SiH4(ads) → SiH3(ads) + H(ads) on iPr-amd-precovered (1.3 nm⁻²) Ni/Si-terminated NiSi(111), 1.54 nm² cell, iPr-amd: N,N'-diisopropylacetamidinate by rev-vdW-DF2 (remark: this method missed its lab check on clean surfaces' barriers; no saddle was found on the path; the clean surface's cell may differ in width; the clean surface's value is doubtful; it binds differently on the clean surface) → energy of the proposed path's top less that on the clean surface, both relative to the gas -0.09 eV